formula, system, method, electron affinity χ [eV], measured
cubic GaAs(110) slab, 18.1 Å slab, PW91, 3.93, "electron affinity 4.07 eV (single crystal, (110) face, photoelectric threshold minus gap)"